Calculations on SrCuBi₂ in P4/nmm with r2SCAN+rVV10 yield an unscreened Drude plasma energy of 4.87 eV, a smallest principal value of unscreened ħω_p of 2.27 eV, an energy of the lowest plasmon mode of 2.29 eV, a width of the transparent region above the plasmon frequency of 0.00 eV, a −Re(ε)/Im(ε) at a wavelength of 633 nm of 0.44 and a total solar absorptance of an opaque surface of 39 %.

Calculations on Ti4AlPN2 in P-6m2 with r2SCAN yield an unscreened Drude plasma energy of 2.89 eV, a smallest principal value of unscreened ħω_p of 2.83 eV, an energy of the lowest plasmon mode of 16.49 eV, a total solar absorptance of an opaque surface of 44 %, a daylight transmittance of a 10 nm film of 19 % and an energy width ΔE of the hyperbolic window of 0.00 eV.